First-principles data

crystal; space group; case; theory; remark; result
ZnIn2PbO6; P-6m2; -; PBE; -; DOS within ~0.2 eV of E_F 0.231 states/eV per atom
HfTiNb₂N₄; P2/m; uniaxial strain ∥ [010]: -2%; PBEsol; -; "DOS within ~0.2 eV of E_F 0.407 states/eV per atom; elastic strain energy 5.187 meV/atom; uniaxial stress (tension positive) -7.694 GPa"
Zr₂MoCN₂; P3m1; -; PBE; -; DOS within ~0.2 eV of E_F 0.404 states/eV per atom
LiRhPdBi; F4̄3m; -; PBEsol; -; "DOS within ~0.2 eV of E_F 0.720 states/eV per atom; avg. Fermi velocity v_F 4.281 10⁵ m/s"
LaPt5; P6/mmm; +1.6% uniaxial strain along [1-100]; PBE; doubtful; DOS within ~0.2 eV of E_F 0.741 states/eV per atom
TiWN2; P4/mmm; -; PBE; -; DOS within ~0.2 eV of E_F 0.535 states/eV per atom
ThPt₂Ge₂; P4/nmm; (001) plane strained biaxially by +2%; LDA; -; DOS within ~0.2 eV of E_F 0.438 states/eV per atom
Hf₄N₃; I4/mmm; -; PW91; -; DOS within ~0.2 eV of E_F 0.425 states/eV per atom